Computed values

Calculations on Al$_{3}$Ga$_{2}$InSb$_{6}$ in P3m1 (-1% biaxial strain parallel to (11$\bar{2}$0)) with DFT-PBEsol yield a lowest optical phonon at the zone centre (negative if imaginary) of 26.51 cm⁻¹.
With CHGNet 0.3.0+D3(BJ) (machine-learned potential), we obtain for CoO$_{2}$Se$_{2}$Sr$_{2}$Zn in P3m1 (uniaxial [11$\bar{2}$0] strain of -1.5%, laterally clamped) (remark: not the ground state) a lowest optical phonon at the zone centre (negative if imaginary) of 52.58 cm⁻¹.
Calculations on AlHfInTi in P4mm with HSEsol yield a lowest optical phonon at the zone centre (negative if imaginary) of 97.81 cm⁻¹.
Calculations on CoSn in P6$_{3}$/mmc with DFT (r2SCAN) yield a lowest optical phonon at the zone centre (negative if imaginary) of 146.6 cm⁻¹.
With DFT (r2SCAN), we obtain for Cd$_{4}$SSe$_{2}$Te in P$\bar{4}$m2 a lowest optical phonon at the zone centre (negative if imaginary) of 32.45 cm⁻¹, a mean lattice thermal conductivity at 300 K of 4.294 W/(m K), a lattice thermal conductivity across the c axis at 300 K of 4.606 W/(m K), a lattice thermal conductivity along the c axis at 300 K of 3.669 W/(m K) and a mean lattice thermal conductivity at 300 K with a single isotope of each element of 4.355 W/(m K).
Calculations on L12 Pt3In in Pm-3m (+1.6% biaxial strain in the (111) plane) with hybrid DFT (HSE06) yield a lowest optical phonon at the zone centre (negative if imaginary) of 95.61 cm⁻¹.
Calculations on Cu$_{2}$GaInS$_{4}$ in I$\bar{4}$ (shear strain of +3.6% between the [001] and [110] directions) with hybrid DFT (HSE06) yield a lowest optical phonon at the zone centre (negative if imaginary) of 74.36 cm⁻¹.
With PET-OMAD-S (machine-learned potential), we obtain for HfTiMo2 in P4/mmm a lowest optical phonon at the zone centre (negative if imaginary) of 104.8 cm⁻¹.
With PET-OMAD-S (machine-learned potential), we obtain for SrBePH in P3m1 a lowest optical phonon at the zone centre (negative if imaginary) of 192.2 cm⁻¹.
Calculations on CdHgTe$_{4}$Zn$_{2}$ in Cm (+2% uniaxial strain parallel to [100]) with PET-OMat-S (machine-learned potential) yield a lowest optical phonon at the zone centre (negative if imaginary) of 26.10 cm⁻¹.
Calculations on LiZn2GaS4 in I-42m with hybrid DFT (HSE06) yield a lowest optical phonon at the zone centre (negative if imaginary) of 101.9 cm⁻¹.
Calculations on AsZr$_{2}$ in I4/mmm (under 4 GPa pressure) with SevenNet-l3i5 (machine-learned potential) yield a lowest optical phonon at the zone centre (negative if imaginary) of 101.5 cm⁻¹.
Calculations on TiHfGe in P4/nmm with DFT-PBEsol yield a lowest optical phonon at the zone centre (negative if imaginary) of 98.47 cm⁻¹.
With DFT-PBEsol, we obtain for LuScSe$_{2}$ in R$\bar{3}$m a lowest optical phonon at the zone centre (negative if imaginary) of 66.57 cm⁻¹.
Calculations on As$_{4}$In$_{5}$Sb in I$\bar{4}$m2 with GFN1-xTB (tight binding) yield a lowest optical phonon at the zone centre (negative if imaginary) of -27.44 cm⁻¹.
With DFT-PBEsol, we obtain for ordered In0.5Al0.25Ga0.25Te in P1 a lowest optical phonon at the zone centre (negative if imaginary) of 27.48 cm⁻¹.